gas-phase reaction SnH3(OH) → SnH2(OH) + H
functional: ωB97M-V//PBE0-D3(BJ)
DH_298 (bond dissociation enthalpy): 309.6 kJ mol⁻¹
reaction Gibbs free energy at 298 K and 1 bar: 275 kJ mol⁻¹
reaction Gibbs free energy at 500 K and 1 bar: 250 kJ mol⁻¹
reaction Gibbs free energy at 700 K and 1 bar: 225 kJ mol⁻¹

the gas-phase reaction GaEt3(OMe2) → GaEt3 + Me2O
functional: r²SCAN-D4//PBE0-D3(BJ)
remark: this method missed its lab check
DH_298 (bond dissociation enthalpy): 50.4 kJ mol⁻¹

gas-phase reaction Mg(hfac)2 → Mg(hfac) + hfac, hfac: hexafluoroacetylacetonato
functional: ωB97M-V//PBE0-D3(BJ)
remark: not checked against measurements
DH_298 (bond dissociation enthalpy): 555.5 kJ mol⁻¹
reaction Gibbs free energy at 298 K and 1 bar: 488 kJ mol⁻¹
reaction Gibbs free energy at 500 K and 1 bar: 439 kJ mol⁻¹
reaction Gibbs free energy at 700 K and 1 bar: 391 kJ mol⁻¹

gas-phase reaction InMe2(NEtMe) → InMe2 + NEtMe
functional: CCSD(T)//PBE0-D3(BJ)
remark: not checked against measurements
DH_298 (bond dissociation enthalpy): 270.9 kJ mol⁻¹

gas-phase reaction SnMe2 → SnMe + Me
functional: CCSD(T)//PBE0-D3(BJ)
remark: spin-orbit coupling is treated only roughly
DH_298 (bond dissociation enthalpy): 228.5 kJ mol⁻¹

gas-phase reaction SiH2Br2 → SiH2Br + Br
functional: ωB97M-V//PBE0-D3(BJ)
DH_298 (bond dissociation enthalpy): 380.7 kJ mol⁻¹
reaction Gibbs free energy at 298 K and 1 bar: 339 kJ mol⁻¹
reaction Gibbs free energy at 500 K and 1 bar: 311 kJ mol⁻¹
reaction Gibbs free energy at 700 K and 1 bar: 282 kJ mol⁻¹

gas-phase reaction PMe2(OEt) → PMe2 + OEt
functional: CCSD(T)//PBE0-D3(BJ)
remark: not checked against measurements
DH_298 (bond dissociation enthalpy): 356.5 kJ mol⁻¹

gas-phase reaction BF3(C2H4) → BF3 + C2H4
functional: r²SCAN-D4//PBE0-D3(BJ)
remark: this method missed its lab check; a ligand is only loosely held
DH_298 (bond dissociation enthalpy): 12.5 kJ mol⁻¹